{"compound": "amorphous SiO2 with 1.4 free OH groups per square nanometre", "system": "ligand transfer O* + NbCl5 → O-NbCl4* + Cl*, which hands Cl to a top Si atom (originally bonded to 4 O), in-plane supercell area: 1.45 nm2", "method": "r²SCAN+rVV10", "remark": "one patch of a glass that a learned potential made; the site is in a strained three-membered ring; the surface is metastable, as it has a lower form", "r(Cl–Si) for the newly formed bond, product [Å]": 2.08, "r(Nb–O) for the newly formed bond, product [Å]": 1.85}